Formula & System & Functional & Remark & Result \\
\hline
Si dangling bond backed by N_2O, with added F, in the interface region of Si2N2O on a Si(001) substrate & at a depth of 3.5 Å in amorphous Si2N2O from interface 1 & r²SCAN & one site in one model; the site was built around H, so may be tight; a lower structure may be missing; not checked against measurements & energy gain on capture of a free F atom (positive if bound) without change of the charge state 0 6.75 eV; F detachment energy to a free atom (electron chemical potential at the Si valence band top, positive if bound) 6.75 eV; F binding energy with respect to the isolated atom, Fermi energy at the centre of the Si band gap (positive if binding is favourable) 6.75 eV; energy gained on binding a free fluorine atom when the Fermi level lies at the conduction band minimum of silicon 6.75 eV \\
P vacancy with added F near the interface of pseudomorphic In0.5Ga0.5As on InP(001) & in the InP, 2.3 Å away from interface 1 & r²SCAN & one site in one model; includes a wider rearrangement of the stack; its depth differs with its charge; not checked against measurements & energy gain on capture of a free F atom (positive if bound) without change of the charge state -1 4.59 eV \\
O vacancy with added F near the interface of Al-doped HfO2/SiO2 on Si(001) & 0.5 Å into the amorphous SiO2 from interface 2, the first interface of SiO2 with HfO2 & r²SCAN & one site in one model; the passivant doesn't stay bonded at the defect; not checked against measurements & F binding energy with respect to the isolated atom, Fermi energy at the centre of the Si band gap (positive if binding is favourable) 5.46 eV; energy gained on binding a free fluorine atom when the Fermi level lies at the conduction band minimum of silicon 5.84 eV \\
Si dangling bond (backed by two O and one Si) with added F near the interface of SiO2 on Si(001) (model 2) & at a depth of 0.9 Å in amorphous SiO2 from interface 1 & r²SCAN & one site in one model; a nearby site is lower; a lower state of another sort isn't counted; the site was built around H, so may be tight; a lower structure may be missing; not checked against measurements & energy gain on capture of a free F atom (positive if bound) without change of the charge state 0 6.56 eV \\